Simulation summary

| formula | space group | case | functional | remark | result |
|---|---|---|---|---|---|
| α-AlF3(11-20) slab | - | reaction Al(NH3)2* + 3 F* → Al vacancy + AlF3(NH3)2(g) at a top Al atom (originally bonded to 5 F), 1.39 nm² slab cell | r2SCAN+rVV10 | not checked against measurements; a state may be metastable | desorption energy of the etch product 5.12 eV |
| HfZrO4 | Pc | vacancy of O next to a vacancy of O, on the O site with 2 Hf + 2 Zr neighbours at a mean 2.19 Å and the O site with 2 Hf + 2 Zr neighbours at a mean 2.19 Å, net spin 1 μB at charge +1 and 0 μB at charge 0, in a metastable form at charge +1 | DFT-r2SCAN | - | mass-weighted displacement ΔQ between the charge states (+1/0) 2.66 amu^½ Å; largest displacement of an atom between the charge states (+1/0) 0.14 Å |
| niobium disilicide | P6_222 | vacancy-assisted Au migration, substitutional on the Nb site, paired with V_Nb | DFT-r2SCAN | this method missed its lab check; an upper bound | activation energy of diffusion at a fixed vacancy concentration 4.75 eV |
| initially bare ZrN(100), after replacing 9.5 N per nm² by 2 O each | - | 0.84 nm² cell | r2SCAN+rVV10 | a rebuilt layer, which a real surface needn't reach; from a provisional projection; the slab may be too thin | mean O-Zr ICOHP (added O bonded to 2 Zr) -6.39 eV; mean O-Zr bond order ICOBI (added O bonded to 2 Zr) 0.91 |
| rutile TiO2 | P42/mnm | Tc on Ti's site, charge -1, spin 1, about D2h symmetry, nucleus: O with 3 Ti at 1.92 to 2.02 Å, 3.5 Å from the atom with the most spin, mean of 4 alike | r2SCAN on HSE06 geometries | - | quadrupole coupling eQVzz/h of ¹⁷O 1.44 MHz; net spin on the atom (in its Voronoi cell) -0.001 electrons |
| α-cristobalite SiO2(101) with a single-silanol density of 4.9 nm⁻² | - | band of the C-C stretch of CH bonded to two C and Ru (the lower in wavenumber of 2 such; one mode per cell) at the reacting site before the step O-Ru(C5H5)* + H2O → O-Ru(OH)* + CpH (earlier: RuCp2 binds at O-H and loses Cp as CpH), 1.6 nm² per periodic cell | rev-vdW-DF2 | - | mean length of the stretching bonds 1.441 Å |
| Hf(HBr)(NH2)Br3* on Hf/N-terminated HfN(100) | - | - | rev-vdW-DF2 | - | Hf-N bond length within the adsorbate 2.20 Å; N-H bond length within the adsorbate 1.03 Å |
| pristine Mo(110) | - | band of the rock of CH3 bonded to C (mixed with the C-C stretch of CH3 bonded to C; the highest in wavenumber of 8 such; 2 modes per cell) at the reacting site after the step SiH3(NiPr2) → SiH3* + NiPr2*, 1.1 nm² per periodic cell | DFT-PBEsol | not checked against measurements; the product may have lower forms | infrared intensity (per cell, field normal to the surface) 7.4 km/mol |
| rutile tin(IV) oxide | P4_2/mnm | Nb_Sn–Zn_Sn, charge +1, spin 1, about C1 symmetry, nucleus: Sn with 6 O at 2.02 to 2.20 Å, 4.93 Å from the atom with the most spin | DFT-HSE06 | the isotropic part lacks core polarization | principal ¹¹⁹Sn hyperfine value (smallest in size) 63.5 MHz; principal ¹¹⁹Sn hyperfine value (middle in size) 66.3 MHz; principal ¹¹⁹Sn hyperfine value (largest in size) 74.0 MHz |
| zinc-blende InSb | F-43m | Gd on In's site, with the pure elements as reservoirs | rev-vdW-DF2 with HSE06 band edges | an unsure finite-size correction; the guest's 4f shell is frozen; not checked against measurements | formation energy with Fermi level in mid gap -0.36 eV; most stable charge with Fermi level in mid gap 0.00 e |
| gaseous Ni(OH)(Me-amd) | - | name: (N,N'-dimethylacetamidinato)(hydroxo)nickel | binary-encounter-Bethe (BEB) theory on G0W0 levels//ωB97X-D3(BJ) | not checked against measurements | total electron-impact ionization cross section at 8 eV 0.00335 Å²; total electron-impact ionization cross section at 10 eV 0.346 Å²; total electron-impact ionization cross section at 12 eV 1.14 Å²; total electron-impact ionization cross section at 15 eV 2.87 Å²; total electron-impact ionization cross section at 20 eV 6.90 Å²; total electron-impact ionization cross section at 30 eV 13.0 Å² |
| diamond cubic Si | Fd-3m | Zn on Si's site next to interstitial Si, net spin 1 μB at charge +1 and 0 μB at charge 0 | HISS | it has rearranged away from the named sites; such values missed their lab check | relaxation energy (charge +1, from the geometry of charge 0) 0.01 eV; Huang Rhys factor (charge +1, from the geometry of charge 0) 0.29; effective phonon energy (charge +1, along the +1/0 configuration coordinate) 36 meV; relaxation energy (charge 0, from the geometry of charge +1) 0.01 eV; Huang Rhys factor (charge 0, from the geometry of charge +1) 0.29; effective phonon energy (charge 0, along the +1/0 configuration coordinate) 36 meV |
| cubic SrTiO3 (Pm-3m) with Cl/(Cl+O) = 4.17% (2.1×10²¹ cm⁻³) | - | without spin-orbit coupling, periodic arrangement of neutral dopant atoms, undoped bulk r2SCAN cell dimensions | LAK on r2SCAN geometries | not checked against measurements; forms that distort the whole host were lower | shift of the valence band edge on doping (aligned at the host's cores) -0.069 eV; spectral weight kept by the valence band edge 96 %; share of the valence band edge on Cl 3.1 %; shift of the conduction band edge on doping (aligned at the host's cores) 0.064 eV; spectral weight kept by the conduction band edge 89 %; share of the conduction band edge on Cl 1.0 % |
| 4H-carborundum | - | F_C–Ti_Si, 4H polytype, charge 0, spin 1/2, on the hexagonal site of Si and the quasi-cubic site of C, about Cs symmetry, nucleus: Ti with 3 C at 1.99 to 2.08 Å and 1 F at 2.02 Å, part of the defect and with the most spin | DD-PBE0 on HSE06 geometries | transition-metal guests' couplings missed their lab check; much of the isotropic part may be the PAW potential's error; the orbital term is left out, and may be large | isotropic ⁴⁷Ti hyperfine coupling a 11.5 MHz |
| reaction Co(Me-amd)2(g) + 5/7 Si2H6(g) → Co(s) + 10/7 [CH3][N]1[SiH]2[N]([CH3])[C]12[CH3](g) + 8/7 CH2NH(g) + 8/7 CH4(g) | - | Me-amd: N,N'-dimethylacetamidinate | r2SCAN+rVV10//rev-vdW-DF2 | this method missed its lab check, putting depositions too far uphill | electronic reaction energy 0.02 eV; reaction free energy with each gas at 1 bar (200 °C) -1.30 eV; reaction free energy with each gas at 1 bar (300 °C) -1.59 eV; reaction free energy with each gas at 1 bar (400 °C) -1.86 eV |
| a-InGaZnO4 with 6.9 surface OH sites per nm² | - | band of the O-H stretch of hydrogen-bonded OH bonded to Ga and In (one mode per cell) at the reacting site before the step O-H* + WF6 → O-WF5* + HF, 1.2 nm² per periodic cell | DFT-PBEsol | such values missed their lab check in r2SCAN+rVV10; one small patch, and a learned potential made the glass | harmonic wavenumber 3112 cm-1 |
| cubic yttrium sesquioxide | - | Zn_Y center, charge +2, spin 3/2, on the Y site with 6 O at a mean 2.28 Å, about C3 symmetry, nucleus: O with 3 Y at 2.30 to 2.39 Å, with the most spin, mean of 3 alike | r2SCAN on HSE06 geometries | a lower, rearranged state exists; the ground state is unsure | quadrupole coupling eQVzz/h of ¹⁷O -13.6 MHz; net spin on the atom (in its Voronoi cell) 0.743 electrons |
| Al8SbAs7 | F-43m | B on Al's site, an ordered alloy, on the 16e site with 3 As + 1 Sb neighbours at a mean 2.49 Å, with the pure elements as reservoirs | r2SCAN with HSE06 band edges | not checked against measurements | formation energy with Fermi level in mid gap 1.94 eV; most stable charge with Fermi level in mid gap 0.00 e |
| reaction Al(CH3CH(CH2)CH3)3* + CuCl* → Al(CH3CH(CH2)CH3)3Cl* + Cu* on Al/Cu-terminated θ-CuAl2(101) | - | - | r2SCAN+rVV10//rev-vdW-DF2 | this method puts whole depositions too far uphill | reaction energy (each species adsorbed separately) 0.05 eV |
| monoclinic zirconium(IV) oxide | - | Nb_Zr–Si_Zr, defect charge 0, electron spin 1/2, point symmetry ~C1 | PBEsol on HSE06 geometries | - | net spin on all the Nb atoms 0.63 electrons; net spin on all the O atoms 0.23 electrons; net spin on all the Si atoms 0.00 electrons; net spin on all the Zr atoms 0.14 electrons |
| Ti(OH)Br3···H2O precursor complex on the gas-phase protolysis pathway to Ti(OH)2Br2 + HBr | - | in the singlet electronic state | ωB97X-D3(BJ) | - | entropy at 298 K and 1 bar relative to the separated reactants -140.6 J/(mol K); total Hirshfeld charge on the first reactant's atoms -0.18 e |
| amorphous In-Ga-Zn oxide (In:Ga:Zn = 2:1:2) | - | In atom (bonded to 5 O; 3.75 Å from the defect) at an O vacancy with one H 2.3 Å away (charge -1; as H on metal; the missing O was bonded to 2 In and 1 Zn; the metals nearest to the vacant site are In at 1.6 Å, In at 1.8 Å, Zn at 2.3 Å, Zn at 2.8 Å and Zn at 3.3 Å) | DFT-r2SCAN | such values missed their lab check, which had only other elements; a learned potential made the glass; metals trap two of the electrons, and in HSE06 such forms are almost never as stable as charge +1 | quadrupole coupling C_Q of ¹¹⁵In 167 MHz; field-gradient asymmetry η 0.09 |
| the reaction Ni(iPr-dad)2* → Ni(CH3CH(CH3)NCHCHNC(CH3)CH3)(iPr-dad)* + H* on Al/Ni-terminated NiAl(110) precovered with 8.5 H per nm² | - | 1.64 nm² cell, iPr-dad: 1,4-diisopropyl-1,4-diazabutadiene | harmonic transition-state theory on rev-vdW-DF2 | this method missed its lab check on clean surfaces' barriers; any barrier to entering the layer is left out; may be too fast, as any rise to the separated fragments isn't counted | log10 of the reaction probability per collision from the gas (300 °C, if the layer doesn't block it) -4.4 |
| rutile germanium(IV) oxide | P4_2/mnm | N_O center, total magnetic moment 1 μB for q = 0 and 0 μB for q = -1 | HISS | - | mass-weighted displacement ΔQ between the charge states (0/-1) 1.79 amu^½ Å; largest displacement of an atom between the charge states (0/-1) 0.14 Å |
| dangling orbital on indium coordinated by two P and one O in the vicinity of the interface that Al2O3 forms with the In-terminated (001) surface of InP | - | 0.4 Å into the InP from interface 2, the lower cation-terminated (001) face of InP against Al2O3, total charge 0, reaction: In-H → H in one of that atom's back bonds | DFT-r2SCAN | one path at one site in one model; the bonds that change differ from those named; not checked against measurements | forward barrier 1.20 eV |
| one Co atom adsorbed on two Ni monolayers grown pseudomorphically on Cu(111) | - | - | r2SCAN+rVV10 | not checked against measurements; the added element's arrangement is assumed | hopping diffusion barrier in the easiest direction 0.076 eV |
| SiMe3Cl adsorbed on fluorinated bixbyite In2O3(111), with 10.1 F per nm² | - | molecular adsorption, coverage 0.56 nm⁻² | r2SCAN+rVV10 | not checked against measurements; one of several forms of this termination; at best metastable, as a reacted form is lower in r2SCAN+rVV10 | adsorption energy (negative if bound) -0.92 eV |
| amorphous oxide with a metal composition of In:Ga:Zn = 1:4:1 | - | O atom (bonded to 1 In, 2 Ga and 1 Zn at 1.86 to 2.31 Å), pristine, quenched model 4 | r2SCAN with semicore states | such values missed their lab check; a learned potential made the glass | quadrupole coupling C_Q of ¹⁷O -3.47 MHz |
| amorphous Ga-Zn oxide (Ga:Zn = 1:1) | - | Zn atom (bonded to 4 O; 3.80 Å from the defect) at interstitial H (charge +1; as a hydroxyl; nearest metals Ga at 2.4 Å, Ga at 2.5 Å, Ga at 2.6 Å, Zn at 2.9 Å and Zn at 3.1 Å) | DFT-r2SCAN | not checked against measurements; a learned potential made the glass; includes a lasting rearrangement of the glass; without the cell's charged background, about 0.2 eV higher per unit of positive charge; with the core hole its sign may differ | initial-state Zn 1s binding-energy shift (relative to its element's mean in the defect-free film) 0.12 eV; initial-state Zn 1s binding-energy shift (relative to the same atom without the defect) -0.11 eV |
| MgZnO2 | Pmc2_1 | Pt_Mg center, ordered alloy | DD-RSH-CAM | - | distance from the Pt atom to its nearest neighbour, O (charge +3) 1.87 Å; displacement of the Pt atom from the lattice site (charge +3) 0.33 Å; distance from the Pt atom to its nearest neighbour, O (charge +2) 1.99 Å; displacement of the Pt atom from the lattice site (charge +2) 0.29 Å; distance from the Pt atom to its nearest neighbour, O (charge +1) 2.05 Å; displacement of the Pt atom from the lattice site (charge +1) 0.01 Å |
| amorphous In-Ga-Zn oxide (In:Ga:Zn = 1:1:2) | - | O atom (neighbours Ga at 1.97 Å (which has 4 O), Ga at 1.98 Å (4 O), Zn at 1.99 Å (4 O), In at 2.31 Å (5 O); 1.99 Å from the defect) at an O vacancy (charge +2; the missing O was bonded to 1 Ga and 3 Zn; nearest metals Zn at 1.7 Å, Zn at 2.4 Å, Ga at 2.4 Å, Zn at 3.0 Å and Ga at 3.3 Å) | HSE06 on r2SCAN geometries | such values missed their lab check; a learned potential made the glass; includes a lasting rearrangement of the glass | quadrupole coupling C_Q of ¹⁷O -1.91 MHz; field-gradient asymmetry η 0.04 |
| monoclinic HfO2 | P21/c | N on O's site next to Sr on Hf's site, charge +2, spin 1/2, on the O site with 3 Hf at a mean 2.08 Å, about C1 symmetry, nucleus: Hf with 7 O at 2.03 to 2.36 Å, 3.24 Å from the atom with the most spin | DD-PBE0 on HSE06 geometries | the isotropic part lacks core polarization | isotropic ¹⁷⁷Hf hyperfine coupling a 17.4 MHz; axial ¹⁷⁷Hf hyperfine coupling b (A∥ = a + 2b) 1.88 MHz |